First-principles data

- Co$_{4}$Ca$_{3}$Si$_{4}$ [I$\bar{4}$2m], substitutional Sb on the Si site, 1-in-12 replacement: DFT-r2SCAN cell length a 7.131 Å, unit-cell parameter c 7.137 Å, mean dopant–neighbour distance over the 4 closest atoms 2.482 Å, relative variation of the volume per atom 2.037 %
- chalcopyrite CdGeP2 [I-42d], Si substituting for P, 1 in 16: DFT-r2SCAN cell length a 5.772 Å, unit-cell parameter c 10.85 Å, mean dopant–neighbour distance over the 4 closest atoms 2.490 Å, relative variation of the volume per atom 0.558 %
- γ-VH$_{2}$ [Fm$\bar{3}$m], substitutional Mo on the vanadium site, 1-in-16 replacement: DFT-r2SCAN cell length a 4.203 Å, mean dopant–neighbour distance over the 8 closest atoms 1.871 Å, relative variation of the volume per atom 1.087 %
- L12 Ni3Fe [Pm-3m], Pd substituting for Ni, 1 in 24: DFT-PBEsol cell length a 3.505 Å, mean dopant–neighbour distance over the 12 closest atoms 2.524 Å, relative variation of the volume per atom 1.463 %